{"formula": "aluminum gallium selenide (Al3GaSe6)", "sg": "Cm", "case": "(001)-plane biaxial strain: +1.5%", "xc": "HSE", "remark": "doubtful", "electron band mass [m_0]": 0.42}
{"formula": "Bi2ScS4Cl", "sg": "C2/m", "case": "at 1.5 GPa", "xc": "mBEEF", "electron band mass [m_0]": 0.30}
{"formula": "chalcopyrite CuAlS2", "sg": "I-42d", "case": "+1% biaxial strain in the (001) plane, other dimensions held", "experiment": "unstrained CuAlS2 (I-42d): electron mass = 0.12 m_e (single crystal, exciton reflectivity analysis)", "xc": "HSE", "electron band mass [m_0]": 0.23}
{"formula": "Hf2ZrS5Se", "sg": "P3m1", "xc": "rev-vdW-DF2", "electron band mass [m_0]": 0.63}
{"formula": "argyrodite Li6PO5Cl", "xc": "r²SCAN", "electron band mass [m_0]": 0.59}
{"formula": "PbGe2Cl6", "sg": "C2/m", "case": "uniaxial [100] strain of -3%, laterally clamped", "xc": "r²SCAN+rVV10", "electron band mass [m_0]": 0.52}
{"formula": "GeSc2Te4", "sg": "I-4", "xc": "GGA-PBEsol", "electron band mass [m_0]": 0.74}
{"formula": "C6H4ClNO", "sg": "P21", "case": "(100)-plane biaxial strain: -2%", "xc": "rVV10", "remark": "doubtful", "electron band mass [m_0]": 2.58}
{"formula": "BiAs7O12", "sg": "P1", "xc": "optPBE-vdW", "electron band mass [m_0]": 1.11}
{"formula": "HfSn2PtS8", "sg": "P2/m", "case": "on the lattice of HfSn2PtSe8", "xc": "rev-vdW-DF2", "remark": "doubtful", "electron band mass [m_0]": 0.84}
{"formula": "C17H10N5O8S4", "sg": "P-1", "xc": "LDA", "remark": "doubtful", "electron band mass [m_0]": 7.18}
{"formula": "MgZnPbMnO6", "sg": "R3", "xc": "LDA", "electron band mass [m_0]": 0.92}